Calculated properties

SiO2(101) (α-cristobalite, 4.9 single silanols/nm²), reaction O-WF5* + H → O-WF4* + HF (ligand's removal by a hydrogen atom; following O-H* + WF6 → O-WF5* + HF; the grafted W is bonded to one O of the surface), simulation cell of area 1.63 nm² by HSE06-D3(BJ)//r2SCAN+rVV10 (remark: not checked against measurements; no other adsorption site was searched) -> adsorption energy E_ads of the reactant (negative = exothermic) -0.01 eV